Q: What does PBEsol+D3(BJ) give for ordered Mg$_{0.5}$Zn$_{0.5}$O (P3m1) (remark: doubtful: it includes the strain energy of another functional's geometry)?
A: The energy relative to the Cm phase is 0.75 meV per atom.

Task: estimate the optB86b-vdW result for CuAu-ordered In$_{0.5}$Ga$_{0.5}$Sb (P-4m2) (remark: doubtful: it includes the strain energy of another functional's geometry).
Answer: energy relative to the Cm phase -77.09 meV per atom

Task: estimate the DFT (PBE) result for wurtzite SiGe (P63mc) (remark: doubtful: it includes the strain energy of another functional's geometry).
Answer: energy relative to the Cm phase 24.07 meV per atom

Q: What does MACE-MPA-0 (machine-learned potential) give for ZnSiO$_{3}$ ilmenite?
A: The energy relative to the Cm phase is -155.0 meV per atom.

Task: estimate the MACE-MPA-0 (machine-learned potential) result for orthorhombic LaYO3 (Pnma) (started as Pna21).
Answer: energy relative to the Cm phase -19.61 meV per atom

Task: estimate the GFN1-xTB (tight binding) result for 3C-SiC (F-43m).
Answer: energy relative to the Cm phase -524.1 meV per atom

Q: What does DFT-LDA give for VNbO4 (I-4m2) (remark: doubtful: it includes the strain energy of another functional's geometry)?
A: The energy relative to the Cm phase is 14.99 meV per atom.

Q: What does SCAN give for ordered Sn$_{0.5}$Ge$_{0.5}$ (P6$_{3}$mc) (remark: doubtful: it includes the strain energy of another functional's geometry)?
A: The energy relative to the Cm phase is -26.43 meV per atom.